Computed values

## Ba2La2O5 (Cmce, no. 64)
r²SCAN with the gap of HSE06, with independent particles results
largest principal refractive index in the long-wavelength limit: 2.06
Wemple–DiDomenico oscillator energy: 9.1 eV

## Ba3Zr2S7 (I4/mmm)
r²SCAN+rVV10 with the gap of HSE06, with independent particles results
largest principal refractive index in the long-wavelength limit: 2.64
Wemple–DiDomenico oscillator energy: 4.3 eV